Simulation summary

At the SG4 level, a C3N2Ti6(110) slab [C2/m, monoclinic] (film thickness 4.3 Å) (remark: doubtful: it includes the strain energy of another functional's geometry) shows a surface energy of 3.06 J/m².
At the r2SCAN meta-GGA level, the point defect Al_Ge in GeO2 [I-4, tetragonal] (site fraction 1/12) shows a lattice constant a of 9.055 Å, a lattice constant c of 5.092 Å, a mean distance from the doped site to its 4 nearest neighbours of 1.743 Å and a change in volume per atom of 1.610 %.
According to r2SCAN meta-GGA, a neutral Se-on-Co antisite in a sheet of CoPtSe4 (36-atom cell) has a height between the outermost atoms of 2.936 Å, a mean outward shift of the defect site's first shell of neighbours of 0.166 Å and a largest shift of a host atom of 0.186 Å.
At the PBEsol+U level, a CrF6La(001) slab [Fm-3m, cubic] (film thickness 4.2 Å) shows an ionization potential of 6.03 eV.
At the r2SCAN meta-GGA level, the (10-10) surface of La4AuAg2Ga [R-3m] (4.6 Å film) shows a surface energy of 0.91 J/m².
At the HSE06 hybrid DFT level, the point defect Cl_Se in AlCdInSe4 [I-4, tetragonal] (site fraction 1/20) shows a computed widest gap near the Fermi level of 1.638 eV, a computed gap between filled and empty levels of 0.200 eV and a largest spin moment on one atom of 0.294 μB.
According to MACE-MPA-0 (machine-learned potential), Mn2NbZr [P4/mmm, tetragonal] (remark: without LO-TO splitting) has a top optical phonon of 220 cm⁻¹.
At the SOGGA level, Ba3Ta2O7 [I4/mmm] shows a density of states within about 0.4 eV of the Fermi level of 0.253 states/eV per atom.